{"compound": "InGaZnO4 (amorphous)", "system": "In atom (bonded to 5 O and 1 H; to 6 O without the defect; 2.16 Å from the defect) at an O vacancy holding one H (charge +1; as H on metal; the missing O was bonded to 1 In, 1 Ga and 1 Zn; nearest metals Zn at 1.9 Å, Ga at 2.0 Å, In at 2.2 Å, Ga at 2.6 Å and Ga at 2.9 Å)", "method": "r2SCAN", "remark": "such values missed their lab check, which had only other elements; a learned potential made the glass", "indium-115 quadrupolar coupling C_Q [MHz]": 300, "EFG asymmetry parameter η": 0.78}